Pd_5 adsorbed on the (2×2) O(hcp)/Ru(0001) surface at 0.25 ML O coverage, lowest-energy isomer identified, without surface reaction by RPBE (remark: the same calculation in r2SCAN+rVV10 missed its lab check; a larger cell may hold a lower, longer shape; rests on an intact structure that is metastable against reacting with the surface) -> per-atom dissociation energy of the supported cluster into isolated adatoms 0.08 eV, energy required to detach a single atom from the cluster onto the bare surface as an isolated adatom 0.19 eV, per-atom atomisation energy of the adsorbed cluster into gas-phase atoms, leaving the clean slab 2.71 eV, fragmentation energy, N → 3 + 2 atoms, both fragments adsorbed 0.35 eV
Sn_5 cluster on the clean α-Al2O3(0001) surface, lowest-energy isomer identified, without surface reaction by PBEsol (remark: the same calculation in r2SCAN+rVV10 missed its lab check; the flat form isn't level) -> per-atom dissociation energy of the supported cluster into isolated adatoms 1.13 eV, energy required to detach a single atom from the cluster onto the bare surface as an isolated adatom 1.24 eV, fragmentation energy, N → 3 + 2 atoms, both fragments adsorbed 1.65 eV